CdKCsF4 (I4mm)
functional: r2SCAN+SOC
valence-band spin splitting Δv: 0.00 meV
spin-orbit-induced spin splitting in the conduction band: 0.00 meV

Zn2Au4Ba (I4/mmm)
functional: r²SCAN
average Bader charge of Ba: 1.32 e
average Bader charge of Au: -0.56 e
average Bader charge of Zn: 0.46 e

Ga4BaTe7 (Pmn2_1)
functional: r2SCAN+rVV10
E_f: -0.68 eV per atom

In4Rh3Ni (I4/mmm)
functional: r²SCAN
DOS at EF: 0.53 per eV per atom

Pt4La2GeSi3 (P-4m2)
functional: r²SCAN
DOS at EF: 0.48 per eV per atom

triclinic perovskite NiBiO3
functional: r2SCAN+U
shortest Ni–O bond length: 2.02 angstrom
shortest Bi–O bond length: 2.08 angstrom

C15H10Cl3HgN3O (P-1)
functional: r2SCAN+rVV10
calculated band gap Eg: 2.10 eV

Ca2OSe (P4/nmm)
functional: r²SCAN
conduction-band effective mass: 0.46 mₑ

Mg3Cr2O8 (C2221)
functional: r2SCAN+U
effective hole mass along the crystallographic c axis: 8.5 mₑ
effective hole mass parallel to a: 21 mₑ
hole effective mass along the b axis: 30 mₑ

RbNi3C4O12 (R32)
functional: HSE06
maximum absolute site-projected moment within Ni spheres: 1.67 μB

Ga2Zn8Pt (C2/m)
functional: r²SCAN
ħω_p: 5.99 eV
Fermi-surface rms average of vF: 9.44 ×10⁵ m/s
resistivity–mean free path product (ρλ): 13.8 ×10⁻¹⁶ Ω m²
lowest plasma frequency ωp: 4.70 eV
maximum plasma frequency: 7.62 eV
ρ × λ (best axis): 9.08 ×10⁻¹⁶ Ω m²

Cs3Sb2Br9 (P-3m1)
functional: r2SCAN+rVV10
conduction-band effective mass parallel to the ab plane: 0.44 mₑ
electron effective mass along c: 0.43 mₑ